Computed values

The S_O–C_Si complex in α-quartz SiO2 (No. 154) (lowest-energy configuration for each charge state) was studied in DFT (r2SCAN) (remark: its two charges lie on unlike sites or axes; not checked against measurements), where its (+/0) donor level above the valence band equals 1.23 eV, its rate of change with pressure of E_T − E_V for the (+1/0) level equals -35 meV/GPa and its pressure coefficient of E_C − ε(+1/0) equals 128 meV/GPa.
Interstitial N in rhombohedral LaAlO3 (R-3c) was studied in hybrid DFT (HSE06) (remark: a lower state may be missing; the guest may have taken a host atom's site; r2SCAN misplaces the host's 4f levels; the host's gap may be too narrow; this method missed its lab check), where its (-/3-) transition level above the valence band equals 4.38 eV and its (-/3-) transition level below the conduction band equals 1.10 eV.
An Ir_Si center in Si2CN4 (No. 41) was studied in DD-RSH-CAM (remark: spin-orbit coupling matters here, and is left out; less sure for a partly filled d or f shell; the carriers may be the host's own; a charge may not be stable), where its (2+/+) double donor level above the valence band equals 0.47 eV, its (2+/+) double donor level below the conduction band equals 6.99 eV, its (2-/4-) transition level above the valence band equals 6.24 eV and its (2-/4-) transition level below the conduction band equals 1.21 eV.
Within HSE06 on r2SCAN geometries, amorphous Al3O3N with one added Ga atom (average of the lowest-energy sites of the cells) (remark: not checked against measurements; a learned potential made the glass) is found to have a (3+/+) transition level above the valence band of 2.18 eV.
A Pd_Ge center in Ge4Se3S (No. 2) (chemically ordered alloy, 2i lattice site, coordination shell of 1 S and 2 Se with mean radius 2.53 Å) was studied in G0W0 from r2SCAN + r2SCAN+rVV10 relaxation energies (remark: less sure for a partly filled d or f shell; a charge may not be stable; not converged with the cell's size; not checked against measurements), where its (0/-) acceptor level above the valence band equals 0.62 eV and its (-/2-) double acceptor level above the valence band equals 0.78 eV.
Within r2SCAN+rVV10 with HSE06 band edges, a Mo_Pb center in galena (PbS) (remark: spin-orbit coupling matters here, and is left out; less sure for a partly filled d or f shell; a charge may not be stable; this method missed its lab check) is found to have a (4+/3+) transition level above the valence band of 0.07 eV, a (4+/3+) transition level below the conduction band of 0.74 eV, a (3+/2+) triple donor level above the valence band of 0.08 eV, a (3+/2+) triple donor level below the conduction band of 0.72 eV, a (2+/+) double donor level above the valence band of 0.12 eV and a (2+/+) double donor level below the conduction band of 0.69 eV.
A Se_O center in monoclinic ZrO2 (No. 14) (3-fold Zr-coordinated O site, mean distance 2.09 Å, total magnetic moment 0 μB for q = +8 and 1 μB for q = +7) was studied in DFT (r2SCAN) (remark: it has rearranged away from the named sites; one charge is never the lowest (negative U); an unsure charge correction; this method missed its lab check), where its (8+/7+) transition level above the valence band equals 0.13 eV and its (8+/7+) transition level below the conduction band equals 4.02 eV.
O interstitial defect in a low-density amorphous InGaZnO4 network (5.53 g cm⁻³) (at a site where it rests at charge 0 as a peroxide ion, with O bonded to Zn at 2.00 Å, In at 2.16 Å, and O bonded to Zn at 2.06 Å, Zn at 2.11 Å, In at 2.28 Å) was studied in DFT (r2SCAN) (remark: a learned potential made the glass; not checked against measurements, and a related check on crystals missed; one site in one model; includes a lasting rearrangement of the glass), where its (0/2-) transition level above the valence band equals 0.60 eV.
Within DD-r2SCAN, the N_O–Hf_Al complex in α-Al2O3 (No. 167) (lowest-energy configuration for each charge state) (remark: not checked against measurements) is found to have a (+/0) donor level above the valence band of 3.32 eV, a rate of change with pressure of E_T − E_V for the (+1/0) level of 0 meV/GPa and a pressure coefficient of E_C − ε(+1/0) of 50 meV/GPa.
Within HSE06 on r2SCAN geometries, one W atom incorporated in the a-SiC:H network with 42% H (average of the lowest-energy sites of the cells) (remark: not checked against measurements; the glass is a bond-switching model; charge or spin leaves the guest in some cells; inside a band) is found to have a (3+/2+) triple donor level above the valence band of -0.54 eV.
Within DFT (r2SCAN), amorphous Zr2Al2O7 with one added Sn atom (average of the lowest-energy sites of the cells) (remark: not checked against measurements; a learned potential made the glass) is found to have a (4+/2+) transition level above the valence band of 1.94 eV.
Within hybrid DFT (HSE06), the Zn_Ga–Mg_Ga complex in monoclinic Ga2O3 (lowest-energy configuration for each charge state) (remark: the pair may not be bound; its two charges lie on unlike sites or axes; not checked against measurements) is found to have a (-/2-) double acceptor level above the valence band of 1.60 eV, a rate of change with pressure of E_T − E_V for the (-1/-2) level of 0 meV/GPa and a pressure coefficient of E_C − ε(-1/-2) of 47 meV/GPa.
Within PBEsol on r2SCAN geometries, amorphous Y2O3 with one added Ru atom (average of the lowest-energy sites of the cells) (remark: not checked against measurements; a learned potential made the glass; charge or spin leaves the guest in some cells) is found to have a (0/-) acceptor level above the valence band of 3.42 eV.
NH3 on S's site in free-standing monolayer 2H-WS2 was studied in r2SCAN+rVV10 (remark: the same atoms are lower as another defect; such values missed their lab check), where its (+/0) donor level above the valence band equals 0.22 eV, its (+/0) donor level below the conduction band equals 1.75 eV, its position of the +1/0 defect transition level relative to E_vac equals -5.73 eV, its (0/-) acceptor level above the valence band equals 1.84 eV, its (0/-) acceptor level below the conduction band equals 0.13 eV and its position of the 0/-1 defect transition level relative to E_vac equals -4.11 eV.
Within DD-RSH-CAM, a Mn_Hf center in HfZrO4 (No. 2) (ordered phase of the alloy) (remark: less sure for a partly filled d or f shell; the carriers may be the host's own; a charge may not be stable; this method missed its lab check) is found to have a (3+/+) transition level above the valence band of 1.42 eV and a (3+/+) transition level below the conduction band of 5.11 eV.
W on Zn's site in Zn4SeS3 (P-43m) (an ordered alloy) was studied in hybrid DFT (HSE06) (remark: spin-orbit coupling matters here, and is left out; less sure for a partly filled d or f shell; the host's gap may be too narrow), where its (2+/+) double donor level above the valence band equals 1.43 eV, its (2+/+) double donor level below the conduction band equals 1.60 eV, its (+/0) donor level above the valence band equals 2.06 eV and its (+/0) donor level below the conduction band equals 0.97 eV.